DFT results

Ta2RhC (R-3m) by r²SCAN => resistivity–mean free path product along the worst axis 32.9 ×10⁻¹⁶ Ω m²
PdBi intermetallic (P21/c) by r²SCAN => stiffness matrix element C44 23.0 GPa, stiffness matrix element C55 20.9 GPa, stiffness matrix element C66 28.0 GPa, stiffness matrix element C15 6.6 GPa, stiffness matrix element C25 -6.7 GPa, stiffness matrix element C35 -5.2 GPa